Calculated properties

| Compound | Case | Method | Remark | Result |
|---|---|---|---|---|
| melt-quenched amorphous Li₀.₂Nb₀.₂O₀.₆ | - | r2SCAN+rVV10 | a learned potential made the glass | volumetric mass density 3.89 g cm⁻³ |
| melt-quenched amorphous Al₀.₄O₀.₆ | indium substituting for aluminum (In_Al), average over sites | r2SCAN | the same calculation in HSE06 failed its lab check; a learned potential made the glass | transition level ε(+/0) measured from the VBM -0.10 eV; acceptor ionization energy (0/−) 4.24 eV; transition level ε(−/2−) measured from the VBM 3.18 eV; transition level ε(0/2−) measured from the VBM 3.71 eV |
| melt-quenched amorphous Hf₀.₃₃₃₃O₀.₆₆₆₇ | germanium substituting for hafnium (Ge_Hf) | HSE06 | this method missed its lab check; a learned potential made the glass | standard deviation of the site distribution of vertical levels for the +1 to 0 transition, referenced to the valence band top 0.18 eV; standard deviation of the site distribution of vertical levels for the -1 to 0 transition, referenced to the valence band top 0.54 eV; standard deviation of the site distribution of vertical levels for the -1 to -2 transition, referenced to the valence band top 0.41 eV; standard deviation of the site distribution of vertical levels for the -2 to -1 transition, referenced to the valence band top 0.35 eV |
| melt-quenched amorphous Ti₀.₃₃₃₃O₀.₆₆₆₇ | calcium substituting for titanium (Ca_Ti), average over sites | HSE06 | this method failed its lab check; a learned potential made the glass | acceptor ionization energy (0/−) 2.46 eV; transition level ε(0/−) measured down from the CBM 1.78 eV; transition level ε(−/2−) measured from the VBM 1.12 eV; transition level ε(−/2−) measured down from the CBM 3.12 eV; transition level ε(0/2−) measured from the VBM 1.79 eV; transition level ε(0/2−) measured down from the CBM 2.45 eV |
| melt-quenched amorphous Si₀.₈₄Mg₀.₁P₀.₀₆O₁.₉₃ | - | r2SCAN+rVV10 | a learned potential made the glass; this method failed its lab check; its conductivities tend to be low | thermal conductivity (Allen-Feldman, 600 K) 1.06 W/(m K) |
| amorphous HfSiO4 | As on Si's site, mean over sites | HSE06 | this method missed its lab check; a learned potential made the glass | unrelaxed charge transition level from E_VBM, 0 → +1 in the 0 geometry 0.40 eV; EC − Et, vertical transition 0 → +1 5.54 eV; unrelaxed charge transition level from E_VBM, 0 → -1 in the 0 geometry 4.06 eV; EC − Et, vertical transition 0 → -1 1.88 eV; unrelaxed charge transition level from E_VBM, -1 → 0 in the -1 geometry 0.43 eV; EC − Et, vertical transition -1 → 0 5.51 eV |
| melt-quenched amorphous Ge₃₆Sn₅Te₅₉ | - | r2SCAN+rVV10 | a learned potential made the glass; its conductivities tend to be high | amorphous limit of thermal conductivity (Cahill–Pohl) at 300 K 0.27 W/(m K); high-T Cahill-Watson-Pohl minimum thermal conductivity 0.28 W/(m K); longitudinal wave velocity 2.42 km/s; transverse sound velocity vt 1.32 km/s |
| melt-quenched amorphous Si₀.₇₈B₀.₁₂Al₀.₁O₁.₈₉ | - | r2SCAN+rVV10 | a learned potential made the glass; the cells have voids | average Born effective charge of Al 2.64 e; average Born effective charge of B 2.18 e; average Born effective charge of O -1.60 e; average Born effective charge of Si 3.19 e |
| a-B₁₅Ni₆₆P₁₁Si₈ | - | r2SCAN | a learned potential made the glass | Kubo-Greenwood resistivity at 300 K 157 micro-ohm cm |
| melt-quenched amorphous Nb₂O₅-La₂O₃-Al₂O₃ (27 mol% La₂O₃ and 23 mol% Al₂O₃, balance Nb₂O₅) | - | r2SCAN+rVV10 | a learned potential made the glass; this method failed its lab check; its conductivities tend to be low | Allen–Feldman thermal conductivity κAF at 300 K 0.774 W/(m K); thermal diffusivity (300 K) 0.346 mm²/s |
| melt-quenched amorphous HfO₂-SiO₂-La₂O₃-TiO₂ (25.4 mol% SiO₂, 11.6 mol% TiO₂ and 5.8 mol% La₂O₃, balance HfO₂) | - | r2SCAN+rVV10 | a learned potential made the glass | amorphous limit of thermal conductivity (Cahill–Pohl) at 300 K 0.88 W/(m K); high-T Cahill-Watson-Pohl minimum thermal conductivity 0.97 W/(m K); longitudinal wave velocity 4.70 km/s; transverse sound velocity vt 2.50 km/s |
| melt-quenched amorphous Ge₂₇Se₅₀Te₂₃ | - | r2SCAN+rVV10 | a learned potential made the glass | average Born effective charge of Ge 2.35 e; average Born effective charge of Se -1.24 e; average Born effective charge of Te -0.04 e |
| amorphous Y2O3 | Hf on Y's site, mean over sites | HSE06 | this method missed its lab check; a learned potential made the glass; only 1 of 6 sites gave a value | unrelaxed charge transition level from E_VBM, -1 → 0 in the -1 geometry 2.92 eV; EC − Et, vertical transition -1 → 0 2.18 eV |
| amorphous Ta65Zr29La6 oxide | - | r2SCAN+rVV10 | a learned potential made the glass | mass per unit volume 7.003 g cm⁻³; tensile modulus 99.258 GPa; mean coordination of the cations 6.022; mean bond length ⟨d⟩ 2.057 Å; ΔEf -3.238 eV per atom |
| amorphous Al67Si25Sr8 oxide | - | r2SCAN+rVV10 | a learned potential made the glass | mass per unit volume 3.040 g cm⁻³; tensile modulus 110.701 GPa; mean coordination of the cations 4.571; mean bond length ⟨d⟩ 1.874 Å; ΔEf -3.151 eV per atom |
| an amorphous solid of 70.0% TeO2, 20.0% WO3, 10.0% La2O3 by moles | - | r2SCAN+rVV10 | a learned potential made the glass | harmonic cV at 500 K 0.399 J/g·K; harmonic cV at 600 K 0.412 J/g·K |
| amorphous Hf53Al47 oxynitride with 20% N | - | r2SCAN+rVV10 | a learned potential made the glass | harmonic cV at 500 K 0.425 J/g·K; harmonic cV at 600 K 0.443 J/g·K |
| melt-quenched amorphous Al₂O₃-HfO₂-Y₂O₃ (33.3 mol% HfO₂ and 5.8 mol% Y₂O₃, balance Al₂O₃) | - | r2SCAN+rVV10 | a learned potential made the glass; this method failed its lab check; its conductivities tend to be low | Allen–Feldman thermal conductivity κAF at 300 K 1.06 W/(m K); thermal diffusivity (300 K) 0.429 mm²/s |
| melt-quenched amorphous SnO₂-ZnO-HfO₂ (20 mol% ZnO and 19 mol% HfO₂, balance SnO₂) | - | r2SCAN+rVV10 | a learned potential made the glass; this method failed its lab check; its conductivities tend to be low | thermal conductivity (Allen-Feldman, 600 K) 0.948 W/(m K) |
| melt-quenched amorphous Sn₀.₅₄In₀.₄₆O₁.₇₇ | - | r2SCAN+rVV10 | a learned potential made the glass; this method failed its lab check; its conductivities tend to be low | thermal conductivity (Allen-Feldman, 600 K) 0.914 W/(m K) |
| melt-quenched amorphous Si₀.₄N₀.₄O₀.₂ | aluminum substituting for silicon (Al_Si) | HSE06 | this method failed its lab check in oxides; a learned potential made the glass; the carrier often lies away from the defect | σ[ε(0/-1)] over sites, level referenced to the VBM 0.25 eV |
| melt-quenched amorphous Si₄₈Te₅₂ | - | r2SCAN+rVV10 | a learned potential made the glass | harmonic cV at 500 K 0.300 J/g·K; harmonic cV at 600 K 0.303 J/g·K |
| a-Si0.88Ti0.07Al0.05Ox | - | r2SCAN+rVV10 | a learned potential made the glass; this method failed its lab check; its conductivities tend to be low | thermal conductivity (Allen-Feldman, 100 K) 0.467 W/(m K); thermal conductivity (Allen-Feldman, 150 K) 0.647 W/(m K); thermal conductivity (Allen-Feldman, 200 K) 0.771 W/(m K); thermal conductivity (Allen-Feldman, 250 K) 0.860 W/(m K); thermal conductivity (Allen-Feldman, 400 K) 1.02 W/(m K); thermal conductivity (Allen-Feldman, 500 K) 1.08 W/(m K) |
| melt-quenched amorphous Ta₂O₅-SiO₂-HfO₂ (26.2 mol% HfO₂ and 25 mol% Ta₂O₅, balance SiO₂) | - | r2SCAN+rVV10 | a learned potential made the glass; this method failed its lab check; its conductivities tend to be low | thermal conductivity (Allen-Feldman, 100 K) 0.325 W/(m K); thermal conductivity (Allen-Feldman, 150 K) 0.428 W/(m K); thermal conductivity (Allen-Feldman, 200 K) 0.502 W/(m K); thermal conductivity (Allen-Feldman, 250 K) 0.557 W/(m K); thermal conductivity (Allen-Feldman, 400 K) 0.659 W/(m K); thermal conductivity (Allen-Feldman, 500 K) 0.696 W/(m K) |